Simulation summary

With r2SCAN, we obtain for a Ga atom (neighbours O at 1.82, 1.82 and 1.89 Å; nearest metal In at 2.81 Å; 1.9 Å from the defect) with the most spin in its sphere at an O vacancy holding one H (charge 0; as H on metal; the missing O was bonded to 2 In, 1 Ga and 1 Zn; nearest metals Zn at 1.9 Å, Ga at 1.9 Å, In at 2.0 Å, In at 2.4 Å and Zn at 3.2 Å) in a-InGaZnO4 (cooling rate 3 K/ps) (remark: not checked against measurements; a learned potential made the glass; it may ionize in a larger cell; this method's Ga and In couplings were 30 to 70% too small in two measured radicals; the isotropic part lacks core polarization; this form is never the stable one in HSE06) an isotropic ⁶⁹Ga hyperfine coupling of 1260 MHz, a principal ⁶⁹Ga hyperfine value (smallest in size) of 1197 MHz, a principal ⁶⁹Ga hyperfine value (middle in size) of 1200 MHz and a principal ⁶⁹Ga hyperfine value (largest in size) of 1383 MHz. With LAK on r²SCAN geometries, we obtain for a Ga atom (neighbours O at 1.83, 1.87, 1.87 and 1.88 Å; nearest metal Ga at 2.97 Å; 4.08 Å from the defect) at an O vacancy holding one H (charge 0; as H on metal; the missing O was bonded to 3 Ga; nearest metals Ga at 2.2 Å, Ga at 2.4 Å, Ga at 2.6 Å, Ga at 3.1 Å and Ga at 3.3 Å) in Ga2O3 in the amorphous phase (remark: not checked against measurements; a learned potential made the glass; the isotropic part lacks core polarization; this form is never the stable one in HSE06) an isotropic ⁶⁹Ga hyperfine coupling of 35.7 MHz, a principal ⁶⁹Ga hyperfine value (smallest in size) of 33.1 MHz, a principal ⁶⁹Ga hyperfine value (middle in size) of 33.4 MHz and a principal ⁶⁹Ga hyperfine value (largest in size) of 40.7 MHz.